Simulation summary

YBiCu2O2S2 [P4mm, No. 99] by r²SCAN + SOC => valence spin splitting 7 meV, conduction spin splitting 9 meV, conduction spin splitting coefficient α 0.35 eV Å
PdRh3Te8 [C2/m, No. 12] by r²SCAN+rVV10 => elastic constant (C44) 27.8 GPa, elastic constant (C55) 24.9 GPa, elastic constant (C66) 23.4 GPa, elastic constant (C15) -1.3 GPa, elastic constant (C25) 8.3 GPa, elastic constant (C35) -12.4 GPa